Computed values

Rb2Cu3AcF12 (R-3m) | r²SCAN | states at the Fermi level per eV per atom of its element (Cu 3d) 0.18 | states at the Fermi level per eV per atom of its element (Ac 6d) 0.001 | states at the Fermi level per eV per atom of its element (Ac 5f) 0.00 | states at the Fermi level per eV per atom of its element (F 2p) 0.017
tetragonal CoNiRh₂ (P4/mmm, tetragonal) | r²SCAN | states at the Fermi level per eV per atom of its element (Co 3d) 0.53 | states at the Fermi level per eV per atom of its element (Ni 3d) 0.67 | states at the Fermi level per eV per atom of its element (Rh 4d) 0.76
Ba3Sr4Ag4 (Immm) | r²SCAN | states at the Fermi level per eV per atom of its element (Ba 5d) 1.04 | states at the Fermi level per eV per atom of its element (Sr 4d) 0.70 | states at the Fermi level per eV per atom of its element (Ag 4d) 0.024
tetragonal La₂MgBi (P4/mmm, tetragonal) | r2SCAN+rVV10 | states at the Fermi level per eV per atom of its element (La 5d) 0.32 | states at the Fermi level per eV per atom of its element (La 4f) 0.038 | states at the Fermi level per eV per atom of its element (Bi 6s) 0.023 | states at the Fermi level per eV per atom of its element (Bi 6p) 0.027
RbCaMn2I8 (P-3) | r2SCAN+U+rVV10 | states at the Fermi level per eV per atom of its element (Ca 3d) 0.063 | states at the Fermi level per eV per atom of its element (Mn 3d) 0.24 | states at the Fermi level per eV per atom of its element (I 5p) 0.86
brownmillerite Ca₂MnAlO₅ | r2SCAN+U | states at the Fermi level per eV per atom of its element (Ca 3d) 0.002 | states at the Fermi level per eV per atom of its element (Mn 3d) 0.26 | states at the Fermi level per eV per atom of its element (Al 3p) 0.003 | states at the Fermi level per eV per atom of its element (O 2p) 0.053
cubic WCo₇ (Fm3̄m, cubic) | r²SCAN | states at the Fermi level per eV per atom of its element (W 5d) 0.73 | states at the Fermi level per eV per atom of its element (Co 3d) 0.87
orthorhombic Y₃CuSn₂ (Pnma, orthorhombic) | r²SCAN | states at the Fermi level per eV per atom of its element (Y 4d) 0.84 | states at the Fermi level per eV per atom of its element (Cu 3d) 0.091 | states at the Fermi level per eV per atom of its element (Sn 5s) 0.008 | states at the Fermi level per eV per atom of its element (Sn 5p) 0.22
Zr2Pt3Al5 (Cmc21) | r²SCAN | states at the Fermi level per eV per atom of its element (Zr 4d) 0.79 | states at the Fermi level per eV per atom of its element (Pt 5d) 0.15 | states at the Fermi level per eV per atom of its element (Al 3p) 0.24
Cu2AuGa (P4/mmm) | r²SCAN | states at the Fermi level per eV per atom of its element (Cu 3d) 0.10 | states at the Fermi level per eV per atom of its element (Au 5d) 0.095 | states at the Fermi level per eV per atom of its element (Ga 4s) 0.078 | states at the Fermi level per eV per atom of its element (Ga 4p) 0.47
Sn (I41/amd) | r²SCAN | states at the Fermi level per eV per atom of its element (Sn 5s) 0.084 | states at the Fermi level per eV per atom of its element (Sn 5p) 0.47
tetragonal Hf₂Ni (I4/mcm, tetragonal) | r²SCAN | states at the Fermi level per eV per atom of its element (Hf 5d) 0.69 | states at the Fermi level per eV per atom of its element (Ni 3d) 0.28